First-principles data

At the HSE06 hybrid DFT level, BiNbO4 [I41/a] shows a ΔH$_{f}$ of -2.18 eV/atom.

According to mTASK, neutral N in an interstitial position (N$_\text{i}$) in BaTa$_{5}$O$_{8}$ [No. 83] (periodic cell with 28 atoms) has a DOS near E$_{F}$ (about ±0.4 eV) of 0.184 states/eV per atom.